Calculated properties

| compound | case | method | remark | vdW gap d_vdW between layers 1 and 2 from the bottom (atomic plane to atomic plane) [angstrom] | vdW gap d_vdW between layers 2 and 3 from the bottom (atomic plane to atomic plane) [angstrom] | vdW gap d_vdW between layers 3 and 4 from the bottom (atomic plane to atomic plane) [angstrom] | vdW gap d_vdW between layers 4 and 5 from the bottom (atomic plane to atomic plane) [angstrom] |
|---|---|---|---|---|---|---|---|
| 5-layer stack of WSe2 in AbA BcB CaC BcB CbC stacking | sites labeled bottom to top, uppercase for anions and lowercase for cations | DFT (LDA) | not checked against measurements | 3.080 | 3.087 | 3.089 | 3.065 |